compound, space group, case, method, remark, result
Au4Ag3, Immm, -, vdW-DF3-opt1, -, density of electronic states g(E) within roughly 0.2 eV on either side of the Fermi level 0.244 states/eV per atom
Ni2AgAl3, P3m1, -, mBEEF, -, ΔH_f -0.23 eV atom⁻¹
TaNi7, Fm-3m, -, SevenNet-0 (machine-learned potential), -, bulk modulus K 211 GPa
Ba3Sc4O9, R3, lattice fixed to that of Sr3Sc4O9, HLE16, -, directional harmonic mean hole mass ⟨1/m_h*⟩⁻¹ 1.505 mₑ
Hf3Co3Cu4, P3m1, on the lattice of Ti3Co3Cu4, r2SCAN meta-GGA, -, total magnetic moment per atom 0.51 μ_B/atom
CaAgAuSiTe3Se, P1, -, SCAN, doubtful: it includes the strain energy of another functional's geometry, ΔH_f -0.55 eV atom⁻¹
VS, Pnma, +0.8% uniaxial strain along [100], r2SCAN meta-GGA, -, d_max from V to its first coordination shell 2.521 Å
Hf2C3, Cmcm, on the lattice of Hf2B3, r2SCAN meta-GGA, -, R(589 nm) 52.38 %; optical constant n at 589 nm 3.436; absorption index k at 589 nm 3.031; optical constant n at 193 nm 1.850; absorption index k at 193 nm 1.968